Calculated properties

1. MnNi2Sb [P4/mmm], P4/mmm order with 33% unlike pairs: DFT-PBEsol net magnetic moment μ 0.97 μ_B/atom; vs experiment: MnNi2Sb (Fm-3m): saturation moment per atom = 0.825 μB
2. TaReS3Se [P3m1]: DFT (LDA) density of states N(E) averaged over approximately EF ± 0.2 eV 0.756 states/eV per atom
3. europium neodymium carbide (EuNdC5) [C2/c]: PBE+U ΔHf 0.28 eV per atom
4. antimony(III) telluride (Sb2Te3), nanosheet: DFT-PBE E_vac − E_CBM 4.36 eV
5. hafnium zirconium oxide (HfZr3O8) [I-42m]: RPBE calculated Eg 4.02 eV
6. cobalt nickel silicide (CoNi3Si8) [Cmmm]: DFT-PBEsol density of states N(E) averaged over approximately EF ± 0.4 eV 0.198 states/eV per atom
7. lead tin oxide (Pb3SnO) [Pm-3m]: DFT (LDA) (remark: doubtful) density of states N(E) averaged over approximately EF ± 0.2 eV 0.211 states/eV per atom
8. Au3InSb [P2/m], -3% uniaxial strain along [001]: DFT-PBEsol longest In–X distance (X = first-shell neighbor) 3.479 Å, average lateral strain 1.244 %
9. Ni-Au-Sn compound NiAuSn8 [C222], +2% biaxial strain in the (001) plane: SevenNet-l3i5 (machine-learned potential) mean atomic volume 25.2 A^3/atom
10. cobalt platinum silicide (CoPt3Si4) [I4mm]: MACE-MPA-0 (machine-learned potential) elastic stiffness constant C44 79.49 GPa, Voigt-Reuss-Hill Poisson ratio ν_VRH 0.340, vL (polycrystal) 5.131 km/s, shear sound speed (polycrystalline) 2.529 km/s, elastic-constant Debye temperature TD 352.9 K
11. tungsten molybdenum nitride (WMoN2) [P-3m1], +2% biaxial strain in the (0001) plane: DFT-PBEsol a 2.888 Å, c-axis length 5.627 Å, ρ 12.57 g cm⁻³, mean nearest-neighbour distance 2.178 Å, shortest Mo nearest-neighbour distance 2.188 Å, longest Mo–X distance (X = first-shell neighbor) 2.188 Å
12. NbW2Mo3C6 [P3m1]: DFT-PBEsol mean atomic volume 10.4 A^3/atom
13. rutile titania: DFT-PBE compression modulus 211 GPa; vs experiment: bulk modulus = 224 GPa (rutile)
14. HfZr3C2N2 [Cm], +1.5% biaxial strain in the (100) plane: TPSS density of states N(E) averaged over approximately EF ± 0.2 eV 0.260 states/eV per atom
15. GaB3N2As2 [Pmm2], at 4 GPa: DFT (LDA) mean atomic volume 12.3 A^3/atom
16. InGaSSe, sheet, +0.5% biaxial strain in its plane: DFT-PBE (remark: doubtful) E_vac − E_CBM 4.76 eV